DFT results

R3m phase of InGaZnO$_4$ with hafnium impurities occupying 6.25% of the gallium lattice sites (7.7×10²⁰ per cm³), gallium and zinc occupying different crystal layers, neutral dopant superlattice, r2SCAN cell parameters of the undoped host, SOC excluded by r²SCAN (remark: not checked against measurements) => ratio of free-electron concentration to dopant concentration 1
free pair of neutral bromine and platinum atoms, most stable electronic state found within the spin-unrestricted approach by scalar-relativistic r2SCAN => total spin squared ⟨S²⟩ at an interatomic distance of 1.4 Å 0.76, total spin squared ⟨S²⟩ at an interatomic distance of 1.5 Å 0.76, total spin squared ⟨S²⟩ at an interatomic distance of 1.6 Å 0.76, total spin squared ⟨S²⟩ at an interatomic distance of 1.8 Å 0.76, total spin squared ⟨S²⟩ at an interatomic distance of 2 Å 0.76, total spin squared ⟨S²⟩ at an interatomic distance of 2.2 Å 0.78
a free-standing (001) film of 6 cation layers cut from polar orthorhombic (Pca21) ZrO2, polar axis c, with 2 × (F⁻ added on the positive face and O replaced by F on the negative face) per 27 Å² cell, faces named by its polarization as cut by r2SCAN+rVV10 (remark: not checked against measurements; the film left that phase as it relaxed, and what it became depends on the search) => average bond length of 2-fold coordinated F at the negative polar surface 2.15 Å, mean Bader charge on F atoms coordinated to 2 cations on the negatively poled surface -0.76 e, average bond length of 2-fold coordinated O at the negative polar surface 1.97 Å, mean Bader charge on O atoms coordinated to 2 cations on the negatively poled surface -1.23 e, average bond length of 3-fold coordinated O at the negative polar surface 2.11 Å, mean Bader charge on O atoms coordinated to 3 cations on the negatively poled surface -1.31 e
breakup of the free negative ion SnOI$_2$⁻ into SnI$_2$⁻ and O fragments by ωB97M-V//ωB97X-D3(BJ) (remark: not checked against measurements) => D(0 K) 3.55 eV
indium gallium oxide (amorphous, 3 In per 1 Ga), O atom (bonded to 2 In and 1 Ga; 3.73 Å from the defect) at an O vacancy (charge +2; the missing O was bonded to 1 In and 2 Ga; nearest metals Ga at 2.0 Å, Ga at 2.1 Å, In at 2.2 Å, Ga at 3.2 Å and In at 3.2 Å) by HSE06 on r2SCAN geometries (remark: such values missed their lab check; a learned potential made the glass) => C_Q (e²qQ/h) of ¹⁷O 4.63 MHz
cubic AsB (F$\bar{4}$3m), Co$_{B}$ center, 300 K, defect conc. 1E20/cm3, q = -1, 3 unpaired e⁻, relaxation-time approx., excl. free-carrier scattering by HSE06 (partly with r2SCAN force constants) + T-matrix and Boltzmann transport (remark: the same calculation in r2SCAN missed its lab check on dopants that give free carriers; leaves out scattering by the defect's spin or reorientation; from a small supercell, whose images affect the defect strongly) => frequency below which phonons carry 50% of the heat 3.0 THz, phonon mean free path (MFP) at which cumulative κ reaches 50% of the total 230 nm
bare C54 TiSi$_2$(001) surface, reaction Mo(MeCp)(CO)2(NO) → O* + C8H7MoNO2* (Mo(MeCp)(CO)2(NO) = dicarbonyl(methylcyclopentadienyl)(nitrosyl)molybdenum), 1.57 nm² supercell, gas pressure 10 Pa by transition-state theory on r2SCAN+rVV10 (remark: this method missed its lab check on sticking probabilities; other bonds change too; the slab has a lower form) => common logarithm of the rate coefficient for the reverse process (per second) at 250 °C -14.5, base-10 logarithm of the reactive sticking coefficient, 250 °C 0.0
formation of SiN(C(CH$_3$)(NCH(CH$_3$)$_2$))(CH(CH$_3$)$_2$)* and H* from SiHN(C(CH$_3$)(NCH(CH$_3$)$_2$))(CH(CH$_3$)$_2$)* on the CoSi$_2$(111) surface terminated by Si atoms by RPBE//rev-vdW-DF2 => intrinsic activation energy of the surface step, from the adsorbed reactant 0.53 eV
diamond cubic Si (Fd$\bar{3}$m), V$_{Si}$–Sb$_{Si}$, net magnetization 0 μB (q = +1), 1 μB (q = 0) by r²SCAN (remark: the spin is unsure) => configuration-coordinate difference ΔQ between the q = +1 and q = 0 equilibrium geometries 1.44 amu^½ Å, largest atomic displacement between the +1 and 0 charge states 0.10 Å
polar o-ZrO$_2$ with 3.12% of the cations replaced by Ba and 1.56% of the O sites left vacant as compensation, (111) epitaxial film, -1% biaxial strain, alloy modeled by one Zr$_{31}$BaO$_{63}$ SQS by r2SCAN+rVV10 => cell volume per cation 33.79 Å3, average anion off-centring along the polar direction, relative to the fluorite sites 0.301 Å, σ$_∥$ (mean in-plane stress, tensile positive) -3.9 GPa
OH-terminated α-cristobalite SiO$_2$(101) bearing 4.9 single Si–OH groups per square nanometer, O atom (in Cl3H2HfO3Si; bonded to Si and Hf) of the adsorbed product of the step Si-O-H* + HfCl4 → Si-O-HfCl3* + HCl (earlier: SiCl4 binds at O-H and loses Cl as HCl, then H2O replaces the grafted group's Cl with OH, releasing HCl (three times)), coverage 0.61 × 10¹⁴ cm⁻² by HSE06 ΔSCF on r2SCAN+rVV10 geometries (remark: not checked against measurements; the product may have lower forms) => ΔE$_B$(O 1s) relative to O bound to 2 H in H$_2$O(g) -2.66 eV
the Σ31 (7-32)[11-2] symmetric tilt grain boundary in CsCl-type NiAl by RPBE (remark: not checked against measurements; a lower structure may exist) => interfacial energy of the grain boundary 1.055 J m⁻²
Co(0001) slab with adsorbed atomic Cl by rev-vdW-DF2 (remark: this method missed its lab check) => binding energy to the surface (negative if bound) -3.79 eV, E$_f$ (vs. HCl(g), H$_2$(g)) -1.51 eV
Ge-I, P$_{Ge}$–N$_{Ge}$, at the measured lattice, charge 0, C3v symmetry, local vibrational mode: the 3rd highest of 3 by RPBE => harmonic vibrational frequency (64-site supercell, single k-point) 303 cm^-1
AlN(0001), with NH2 on three in four of the top Al atoms and NH3 on the rest, band of the scissor of NH2 bonded to Al (the lower in wavenumber of 2 such; 6 modes per cell), 1.0 nm² cell by rev-vdW-DF2 (remark: not checked against measurements; the slab has an unscreened polarization field) => per-cell infrared absorption intensity for light polarized normal to the surface 71 km/mol
antipolar orthorhombic (Pbca) HfO$_2$ co-doped with 3.12 cat.% Y and 3.12 cat.% Ta, zero external stress, random alloy modelled by one Hf$_{30}$YTaO$_{64}$ SQS by DFT-LDA (remark: not checked against measurements) => total energy difference with respect to the polar Pca2_1 polymorph -18.9 meV per formula unit
anatase O$_2$Ti (I4$_1$/amd), Cu$_{Ti}$ center, charge -2, spin 1/2, about C2v symmetry, nucleus: Ti with 6 O at 1.85 to 2.01 Å, 3.72 Å from the atom with the most spin, mean of 2 alike by PBEsol on HSE06 geometries (remark: not checked against measurements) => ⁴⁷Ti quadrupolar coupling constant -15.3 MHz
bare Cu(111), band of the C-C stretch of CH3 bonded to C (mixed with the rock of CH3 bonded to C; skeletal bend at S bonded to C and two Cu; one mode per cell) at the reacting site after the step EtSH → SEt* + H* (EtSH dissociates at a bond to H), 0.9 nm² cell by GGA-PBEsol (remark: not checked against measurements; the product may have lower forms) => per-cell infrared absorption intensity for light polarized normal to the surface 0.0 km/mol
bare (111)-oriented Cu$_2$O surface, ordered monolayer of the phosphonic acid C11H25O4P (R-PO(OH)2 → RPO3H* + H*, R = 11-hydroxyundecyl, H* on a surface anion) by BEEF-vdW on rev-vdW-DF2 geometries (remark: not checked against measurements; a non-stoichiometric surface may be more stable; a small difference, which magnifies errors; at one density or more, not every molecule is bonded to the surface; at one density or more, protons moved, so the layer isn't quite the equation's product; at one density or more, includes a rearrangement of the surface) => ΔE$_{rxn}$ per additional molecule for a coverage change from 3.23 to 4.84 nm⁻² (exothermic if negative) -1.4 eV
SiO$_2$/Si(110) interface, O atom (bonded to 2 Si at 1.61 to 1.67 Å with an angle of 137°; 3.3 Å from the defect's centre; 0.4 Å into the amorphous SiO2 from the interface) at a Si dangling bond (backed by three Si, a centre of the Pb family) (charge -1; 0.6 Å into the Si from the interface) in a stack by PBEsol ΔSCF on HSE06 geometries (remark: atoms' shifts narrowly missed their lab check; one small model of the interface) => defect-induced shift in the O 1s binding energy of the same atom -0.49 eV, initial-state contribution to the O 1s core-level shift relative to the same atom without the defect -0.47 eV, final-state contribution to the O 1s core-level shift relative to the same atom without the defect -0.02 eV
the gas-phase dissociative electron attachment e⁻ + Ni(MeCp)(allyl) → Ni(MeCp) + allyl⁻ by r2SCAN-D4//ωB97X-D3(BJ) (remark: not checked against measurements) => thermochemical reaction threshold ΔE(0 K) 3.24 eV
(100) CZr surface (Fm$\bar{3}$m), bulk cleaved between layers separated by 2.36 Å, 16.5 Å slab with Zr and C in each outermost layer, after relaxation in the 1×1 cell, Zr lying 0.06 Å inward of the outermost atom by r²SCAN => outward displacement from the ideal bulk position -0.09 Å, lateral displacement relative to the bulk-terminated position 0.00 Å, QTAIM atomic charge 1.96 e, minimum Zr-C distance 2.253 Å
initially bare RuAl(110), after adsorbing 16.0 Br per nm², 1.00 nm² cell by r2SCAN+rVV10 (remark: a rebuilt layer, which a real surface needn't reach; from a provisional projection; r2SCAN+rVV10's magnetism here may be an artefact) => baseline mean ICOHP per surviving Al–Ru back bond, prior to modification, surface Al that goes on to bond 1 added Br -1.89 eV, average Al-Ru back-bond ICOHP after surface modification (unbroken bonds, surface Al with 1 added Br) -1.80 eV
InGaZnO$_4$ in the amorphous phase, O atom (bonded to 2 Ga and 1 Zn; 3.91 Å from the defect) at interstitial H (charge -1; as a hydroxyl; nearest metals Ga at 2.5 Å, In at 2.7 Å, In at 2.9 Å, In at 2.9 Å and Zn at 3.0 Å) by LAK on r2SCAN geometries (remark: such values missed their lab check; a learned potential made the glass; it may ionize in a larger cell; metals trap two of the electrons, and in HSE06 such forms are almost never as stable as charge +1; includes a lasting rearrangement of the glass) => C_Q (e²qQ/h) of ¹⁷O 5.37 MHz